DFT results

HSE06 hybrid DFT run on α-Al2O3, Na incorporated on the Al sublattice (NaAl), charge -1, spin 1/2, about C1 symmetry, nucleus: Al with 6 O at 1.84 to 2.01 Å, 1.87 Å from the atom with the most spin (remark: the isotropic part lacks core polarization) finished: principal ²⁷Al hyperfine value (smallest in size) = -14.7 MHz, principal ²⁷Al hyperfine value (middle in size) = -17.7 MHz, principal ²⁷Al hyperfine value (largest in size) = -18.0 MHz
HSE06 hybrid DFT run on AlN, B–Li complex (BAl–LiAl), charge 0, spin 1, about C1 symmetry, nucleus: Al with 4 N at 1.87 to 1.91 Å, 4.73 Å from the atom with the most spin (remark: the isotropic part lacks core polarization) finished: principal ²⁷Al hyperfine value (smallest in size) = -11.8 MHz, principal ²⁷Al hyperfine value (middle in size) = -13.3 MHz, principal ²⁷Al hyperfine value (largest in size) = -13.6 MHz